DFT results

Within DFT-r2SCAN, rock-salt ZnO co-doped with 16.7 at.% Li and 16.7 at.% Y (cation basis) (fully relaxed Zn32Li8Y8O48 supercell, one special quasi-random structure) (remark: not checked against measurements) is found to have an a lattice parameter of 4.370 Å.